First-principles data

Q: What does r²SCAN+U+rVV10 give for inverse spinel nickel gallium oxide [Imma]?
A: The largest atomic moment is 1.68 μB, the magnetisation is 0.00 T and the lead of parallel spins over the best other order is -6 meV per magnetic atom.

Q: What does r2SCAN meta-GGA give for the (101) surface of Sc2Zr2N3 [C2/m]?
A: The work function is 2.95 eV.